{"compound": "reaction Ru(Me-amd)2(CO)2* → Ru(Me-amd)2(CO)* + CO* on Ru(0001) precovered with 12.6 Si per nm²", "system": "1.59 nm² cell, Me-amd: N,N'-dimethylacetamidinate", "method": "harmonic transition-state theory on optB88-vdW//rev-vdW-DF2", "remark": "the same calculation in rev-vdW-DF2 missed its lab check on clean surfaces' barriers; the layer has a lower arrangement that the search missed; the surface itself rearranges; the layer rearranges into a lower form than its reference; the search may have missed a lower arrangement of the layer; DFT didn't follow the whole path; may be too fast, as any rise to the separated fragments isn't counted", "base-10 logarithm of the reactive sticking coefficient at 300 °C": -4.8}
{"compound": "gas-phase oxidative addition WCp2 + SiH4 → WH(SiH3)Cp2", "method": "r²SCAN-D4//ωB97X-D3(BJ)", "remark": "the same calculation in ωB97M-V missed its lab check on transition metals' reaction enthalpies; strong spin-orbit coupling is left out", "ΔH_rxn at 298 K [kJ mol⁻¹]": -183.4}
{"compound": "gas-phase dissociative ionization e⁻ + AlMe2(dmp) → AlMe(dmp)⁺ + CH3 + 2 e⁻", "system": "dmp: 3-dimethylaminopropyl", "method": "ωB97M-V//ωB97X-D3(BJ)", "remark": "not checked against measurements", "thermodynamic energy threshold E_thr at 0 K [eV]": 8.32}
{"compound": "monoclinic hafnia", "space_group": "P21/c", "system": "Ti_Hf–Va_O center, charge 0, spin 1, on the O site with 3 Hf at a mean 2.08 Å, about C1 symmetry, nucleus: Hf with 7 O at 2.05 to 2.25 Å, 6.19 Å from the atom with the most spin", "method": "DD-PBE0 on HSE06 geometries", "site spin magnetisation (Voronoi-cell integration) [electrons]": 0.003}
{"compound": "•Si≡O_3 centre near the Si(001)/SiO2 interface (model 4)", "system": "3.3 Å into the amorphous SiO2 from interface 1, total charge 0, reaction: Si• + H2 → Si-H + H", "method": "RPBE", "remark": "one path at one site in one model; the products have a lower arrangement; the same calculation in HSE06 missed its lab check", "final-state energy relative to the isolated neutral dangling bond and gas-phase H2 [eV]": 0.75}
{"compound": "AlMe2Cl adsorbed on bare Si(100), with buckled dimers (p(2×2))", "system": "coverage 0.85 per nm², reacted: split into AlCH3Cl (on Si) and CH3 (on Si), 1 Al-C bond opened", "method": "r²SCAN+rVV10", "remark": "this method missed its lab check; counts from the monomer, though the vapour can be largely dimers; other products may be lower", "adsorption energy of the reacted state relative to the gas-phase molecule (negative if exothermic) [eV]": -2.81}
{"compound": "Al3Sc", "space_group": "Pm-3m", "system": "slip by 1/2[1-10] on (111), between atomic planes 2.43 Å apart, under 3% tensile strain along the plane's normal, counting the work against that constant stress", "method": "RPBE on r²SCAN geometries", "remark": "not checked against measurements", "γ_usf with in-plane atomic positions held fixed and relaxation along the plane normal [mJ/m²]": 629, "generalized stacking fault energy (GSFE) at the end of the slip path, relaxed only normal to the fault plane [mJ/m²]": 349}
{"compound": "gas-phase reaction CH3NHCN → CH3NCN + H", "method": "a collision-limit estimate on r²SCAN-D4//PBE0-D3(BJ) with Lindemann falloff", "remark": "not checked against measurements", "log10(k_max / s⁻¹) at 300 °C in 100 Pa N2, with k_max an upper bound on the rate constant": -15.2}
{"compound": "a-In–Ga–Zn–O with cation ratio In:Ga:Zn = 5:1:6", "system": "Ga atom (neighbours O at 1.78, 1.84, 1.84 and 1.90 Å; nearest metal Zn at 2.82 Å; 3.33 Å from the defect) at interstitial H (charge 0; as H on metal; nearest metals Zn at 1.7 Å, Zn at 1.7 Å, In at 3.0 Å, Ga at 3.3 Å and Zn at 3.7 Å)", "method": "LAK on r²SCAN geometries", "remark": "a learned potential made the glass; the structure isn't a minimum in HSE06; this form is never the stable one in HSE06", "s-projected atomic spin population (PAW sphere) [electrons]": -0.001, "p component of the local spin magnetization in the PAW sphere [electrons]": -0.002, "d contribution to the atomic spin moment inside the PAW sphere [electrons]": 0.002}
{"compound": "wurtzite AlN with Lu on 8.33% of the cation sites", "system": "(0001) film at -1% biaxial strain, one quasi-random Al44Lu4N48 cell, lowest unconstrained path found for polarization reversal in 48 formula units", "method": "r2SCAN", "remark": "not checked against measurements", "ferroelectric switching energy barrier [meV per formula unit]": 76.3}
{"compound": "the reaction Si3H8* → SiH3SiH2SiH2* + H* on Si-terminated tetragonal MoSi2(112) precovered with 16.9 Si per nm²", "system": "1.24 nm² cell", "method": "rev-vdW-DF2", "remark": "this method missed its lab check on clean surfaces' barriers; the surface itself rearranges; the layer rearranges into a lower form than its reference; the layer has a lower arrangement that the search missed; counts from the reactant's rearranged layer", "barrier height from the adsorbed reactant to the transition state [eV]": 0.50, "reverse Ea relative to isolated adsorbed products [eV]": 1.79}
{"compound": "amorphous Al2O3 with 7.2 F per nm²", "system": "surface Al atom (bonded to 2 F and 3 O; 1.5 Å below the surface's top heavy atom)", "method": "PBEsol ΔSCF on r²SCAN+rVV10 geometries", "remark": "its lab check passed, but had no case like this; one small patch, and a learned potential made the glass; the surface is metastable, as it has a lower form; its calibration, in a metal, may not carry over", "Al 2p3/2 binding energy (referenced to the vacuum level, calibrated to one measured line) [eV]": 80.81}
{"compound": "isolated system of two neutral thallium atoms", "system": "state: lowest found, energy reference: free atoms", "method": "scalar-relativistic CCSD(T)", "remark": "not checked against measurements", "E_int at R = 0.9 Å [eV]": 662.1, "E_int at R = 1 Å [eV]": 418.9, "E_int at R = 1.1 Å [eV]": 271.1}
{"compound": "L12 Pd3Ti", "space_group": "Pm-3m", "system": "structure optimized with r2SCAN", "method": "r²SCAN + SOC + Boltzmann transport with a constant mean free path", "remark": "the same calculation in r2SCAN missed its lab check; the mean Hall coefficient's sign depends on the scattering that is assumed", "weak-field ordinary Hall coefficient at 295 K [×10⁻¹⁰ m³/C]": -10.4}
{"compound": "diamond-cubic germanium", "space_group": "Fd-3m", "system": "Cd_Ge", "method": "r2SCAN", "remark": "this charge state isn't settled", "net atomic charge of Cd from Bader analysis, defect charge state 0 [e]": 0.15}
{"compound": "aqueous-phase ligand substitution [Mg(H2O)6]²⁺ + C2H4NO2⁻ → [Mg(C2H4NO2)(H2O)4]⁺ + 2 H2O", "system": "ligand, in any protonation state: glycinate", "method": "ωB97M-V/SMD//B3LYP-D4 with 12 explicit outer waters", "remark": "this method missed its lab check; the method's mean absolute error on like measurements is 1.8 log units", "log stability constant (log₁₀ K) at 25 °C": 5.4, "ΔG°_rxn(25 °C) [kJ mol⁻¹]": -30.6}
{"compound": "amorphous InGaZnO4 with a low mass density of 4.75 g cm⁻³", "system": "Zn atom (bonded to 4 O at 1.89 to 2.07 Å), quenched sample no. 7, free of defects", "method": "LAK on r²SCAN geometries", "remark": "such values missed their lab check; a learned potential made the glass", "C_Q (e²qQ/h) of ⁶⁷Zn [MHz]": 25.0}
{"compound": "amorphous In-Ga-O (In:Ga = 1:2) containing one interstitial O2 molecule", "system": "relative to O2 gas with EF at the conduction band minimum, for a void-adjacent site whose q = 0 configuration is triplet O2 with neither O metal-bound", "method": "DD-PBE0", "remark": "a learned potential made the glass; not checked against measurements, and a related check on crystals missed; without dispersion; one site in one model; includes a lasting rearrangement of the glass", "E_form, charge state -1 [eV]": 0.27, "E_form, charge state -2 [eV]": -0.83}
{"compound": "Ni lattice-matched in-plane to an Ru(0001) substrate", "method": "PBEsol", "remark": "the same calculation in r2SCAN+rVV10 missed its lab check on wetting", "layer 1 addition energy per atom, relative to the equilibrium bulk metal (negative: wets) [eV]": -0.05, "formation energy per atom of monolayer 2 relative to the unstrained bulk metal [eV]": 0.23, "formation energy per atom of monolayer 3 relative to the unstrained bulk metal [eV]": 0.22, "change in surface energy on adding the first monolayer, relative to the bulk metal [J/m2]": -0.12, "−E_ads per atom for the first monolayer, relative to free atoms (positive = bound) [eV]": 5.50, "subsurface burial energy of the first monolayer, per atom (negative if burial is favored) [eV]": 0.55}
{"compound": "polar Pca2_1 Hf0.5Zr0.5O2(001) slab between the (111) faces of two copper electrodes shorted together", "system": "8-cation-plane slab with ordered cations, fcc Cu epitaxially strained to the slab, atomically abrupt contacts, no domain walls, zero of polarization at cubic fluorite", "method": "r²SCAN+rVV10", "remark": "not checked against measurements", "polarisation perpendicular to the film for its central atomic structure at E = 0, relative to Fm-3m fluorite [μC/cm2]": 62.1, "electric displacement field at the center of the film [μC/cm2]": 63.3, "strain normal to the interface at the film's mid-thickness, taking bulk with the same in-plane lattice as zero [%]": -0.4, "bulk value of the average out-of-plane cation–anion polar shift [angstrom]": 0.29}
{"compound": "interstitial-type H defect near the boundary of non-crystalline HfO2 on non-crystalline Al2O3", "system": "within amorphous Al2O3, 0.8 Å off interface 2, attached to 1 O in charge state q = +1, to 2 Hf in charge state q = -1", "method": "HSE06", "remark": "one site in one model; its depth differs with its charge", "net spin polarization N↑ − N↓ in charge state +1 [μB]": 0.00, "d_min of the H atom (bond to O, q = +1) [angstrom]": 1.01, "net atomic charge on the H atom from IAO population analysis, charge state +1 [e]": 0.37}
{"compound": "clean molybdenum (110) surface", "system": "reaction Ta(NtBu)(NMe2)3 → C10H26N4Ta* + H* (by C-H scission; Ta(NtBu)(NMe2)3 = (tert-butylimido)tris(dimethylamido)tantalum), in-plane cell area 1.12 nm², pressure of the gas 10 Pa", "method": "transition-state theory on rev-vdW-DF2//r²SCAN+rVV10", "remark": "this method missed its lab check on sticking probabilities; crowded by its periodic images; with estimated vibrations", "common logarithm of the net per-site reaction rate in s⁻¹ at 150 °C, competition from other reactions ignored": 4.1, "common logarithm of the net per-site reaction rate in s⁻¹ at 250 °C, competition from other reactions ignored": 4.1, "common logarithm of the net per-site reaction rate in s⁻¹ at 350 °C, competition from other reactions ignored": 4.0, "common logarithm of the net per-site reaction rate in s⁻¹ at 450 °C, competition from other reactions ignored": 4.0}
{"compound": "bare W(110)", "system": "Si atom (in Cl2HSi; bonded to H and 2 Cl, and to 4 W of the surface) of reacted SiHCl3 (split into Cl2HSi (on W) and Cl (on W)), coverage 0.88 per nm²", "method": "RPBE ΔSCF on r²SCAN+rVV10 geometries", "remark": "not checked against measurements; other products may be lower", "ΔBE(Si 2p3/2) vs. Si bonded to H and 3 Cl in SiHCl3(g) (adsorbate-free surface work function added) [eV]": -4.08}
{"compound": "Ti(HCl)NCl* → TiNCl* + HCl* on N/Ti-terminated TiN(100)", "method": "rev-vdW-DF2", "remark": "this method missed its lab check; freeing the products takes more than this barrier; a reactant or product has no intact minimum", "barrier height from the adsorbed reactant to the transition state [eV]": 0.17}